Computed values

Ni$_3$Al (trinickel aluminide) [Pm$\bar{3}$m, #221], V_Al–Cl complex, Cl coordinated by 12 Ni, vacancy formation energy included, Cl referenced to Cl$_2$ gas and removed Al to elemental Al / DFT-r2SCAN (remark: not checked against measurements; run without spin, though r2SCAN would give the crystal moments) / solution energy E$_{sol}$ excluding zero-point energy 4.17 eV / zero-point-corrected energy of solution ΔE$_{sol}$ 4.18 eV
loss of one I atom from adsorbed SiClI$_3$ to the Co/Si-terminated CoSi(100) surface, leaving SiClI$_2$* and I* / r2SCAN+rVV10//rev-vdW-DF2 (remark: the same calculation in rev-vdW-DF2 missed its lab check; the slab's lower magnetic state isn't used) / transition-state energy referenced to the vapor-phase reactant -3.03 eV